Computed values

When orthorhombic AgBiPtS$_{3}$ (P2$_{1}$2$_{1}$2$_{1}$, #19) is calculated with r²SCAN shifted to the HSE06 gap + spin-orbit coupling, the a-axis refractive index at 589 nm is 3.93, the index of refraction along b at a wavelength of 589 nm is 4.21 and the index of refraction along c at a wavelength of 589 nm is 4.30.
When cubic LaOF (F$\bar{4}$3m, #216) is calculated with r²SCAN + spin-orbit coupling, the valence-band spin splitting Δ$_{v}$ is 0.00 meV and the spin-splitting energy ΔE (CB) is 17 meV.